compound  symmetry  system  theory  result
monoclinic Cu5Si2  C2/m, monoclinic  (112) face  r²SCAN  electron work function 4.84 eV
tetragonal NaSrHg  I4/mmm, tetragonal  -  r2SCAN+rVV10  modulus of elasticity in shear 11 GPa; modulus of elasticity 28 GPa